Calculated properties

1. r-BN (R3m), neutral B-on-N antisite, 64-atom cell, B-rich: r2SCAN meta-GGA (remark: doubtful: it includes the strain energy of another functional's geometry) E_f 4.6 eV
2. Ag12 Au1 Sn3 (No. 38), neutral Ag monovacancy (V_Ag) (site 4 of 7), pure-element reservoirs, 32-atom supercell: r²SCAN+SOC (remark: doubtful: it includes the strain energy of another functional's geometry) E_f 0.5 eV
3. Pd8Zn2As (Immm), neutral Zn-on-Pd antisite (next to 8 Pd and 4 Zn), 33-atom cell, from the pure elements: HSE06 hybrid DFT (remark: doubtful: it includes the strain energy of another functional's geometry) E_f -0.7 eV
4. Al5 Ru1 (No. 140), neutral Al monovacancy (V_Al) (2-fold site), 24-atom cell, Ru-rich growth conditions: DFT-LDA (remark: doubtful: it includes the strain energy of another functional's geometry) E_f 2.0 eV
5. Pb1 Pd1 Ti1 (No. 216), neutral Pb monovacancy (V_Pb), pure-element reservoirs, 24-atom supercell: GGA-PBEsol E_f 4.2 eV
6. As5 Ga1 In7 P3 (No. 1), neutral As-on-In antisite (As_In) (site 6 of 7), pure-element reservoirs, 32-atom supercell: mBEEF (remark: doubtful: it includes the strain energy of another functional's geometry) E_f 2.1 eV
7. aluminum selenide (No. 156), neutral H interstitial defect (H_i), 45-atom cell, Se-rich growth conditions: r²SCAN+D3(BJ)-ATM E_f 1.5 eV
8. Cu2 Se2 Si1 Te2 Zn1 (No. 42), neutral Se monovacancy (V_Se), pure-element reservoirs, 32-atom supercell: HSE06 hybrid DFT (remark: doubtful: it includes the strain energy of another functional's geometry) E_f 3.1 eV